r2SCAN predicts that Sn substituting for Pb in SrYPb6 (Fm-3m) (1 in 24) has a substitution energy of 0.1 eV. PBEsol predicts that Al(Ge) (site 3 of 3) in Sr2PtCu3Ge4 (C222, orthorhombic) (1 in 12) has a substitution energy of 0.2 eV. LDA predicts that In(Ge) in CdGePAs (C2, monoclinic) (1 in 10) (remark: doubtful: it includes the strain energy of another functional's geometry) has a substitution energy of 0.3 eV. r2SCAN gives Sc substituting for Au in Au (Fm-3m) (1 in 27) a substitution energy of -2.4 eV. PBEsol gives Al(Zn) (next to 6 Ag and 2 Au) in AuAg5Zn6 (Cmmm, orthorhombic) (1 in 18) a substitution energy of -0.2 eV. PBEsol gives Pb(Cu) in stannite Cu2ZnSiTe4 (I-42m, tetragonal) (1 in 8) a substitution energy of 1.6 eV. r²SCAN+rVV10 gives Mn(Fe) in CoFe (P-6m2, hexagonal) (1 in 18) a substitution energy of 0.2 eV. HSE06 predicts that Ag(Ge) (6-fold site) in Al6Ge5 (R-3c, rhombohedral) (1 in 20) (remark: doubtful: it includes the strain energy of another functional's geometry) has a substitution energy of 1.4 eV. r2SCAN predicts that W(Nb) in Nb3Mo4 (R-3, rhombohedral) (1 in 12) has a substitution energy of 0.1 eV. HSE06 gives Ti(Sn) in MgTl2SnS4 (I-42m, tetragonal) (1 in 4) a substitution energy of -2.7 eV. PET-OMat-S+D3(BJ) (machine-learned potential) gives Al(Cd) in PbCdI4 (C2/m, monoclinic) (1 in 6) a substitution energy of 0.4 eV. r²SCAN+SOC gives Sr substituting for Ba in Ba2CuN2 (I4/mmm) (1 in 10) a substitution energy of -0.1 eV. PBEsol predicts that Mn(Zn) in Zn2AlTe4 (P-42m, tetragonal) (1 in 8) has a substitution energy of 0.6 eV. rVV10 predicts that Fe(Mo) (site 1 of 3) in Mo3VS3Se5 (P3m1, trigonal) (1 in 9) has a substitution energy of 2.4 eV. AM05 predicts that Sb(Si) in Sc2Rh5B2Si (P4/mbm, tetragonal) (1 in 4) (remark: doubtful: it includes the strain energy of another functional's geometry) has a substitution energy of 1.4 eV. r²SCAN+rVV10 predicts that Br(Se) (site 6 of 6) in HfZrPtSe6 (P3m1, trigonal) (1 in 24) has a substitution energy of 0.5 eV. r2SCAN predicts that Ti(Nb) in NbW5Mo2 (I4/mmm, tetragonal) (1 in 4) has a substitution energy of -0.3 eV. HSE06 gives F(B) in FeB-type TiB (1 in 16) a substitution energy of 0.1 eV. r²SCAN+D3(BJ) predicts that W(Cu) in delafossite YCuO2 (R-3m, rhombohedral) (1 in 13) has a substitution energy of 3.0 eV. optB88-vdW gives Cd(Si) in CaF2-type NiSi2 (1 in 32) (remark: doubtful: it includes the strain energy of another functional's geometry) a substitution energy of 0.3 eV. BEEF-vdW predicts that N(O) (site 3 of 5) in ZnMoO4 (C2/m, monoclinic) (1 in 16) (remark: doubtful: it includes the strain energy of another functional's geometry) has a substitution energy of 4.6 eV. r²SCAN+SOC gives Al(Zn) in Sr4Zn (Pm-3m, cubic) (1 in 8) a substitution energy of 0.4 eV. PBEsol predicts that Zn(Cu) in AgCuHgGeS4 (I-4, tetragonal) (1 in 4) has a substitution energy of -0.2 eV. PBEsol predicts that Sn(Sb) in In4As3Sb (P1, triclinic) (1 in 4) has a substitution energy of 0.8 eV.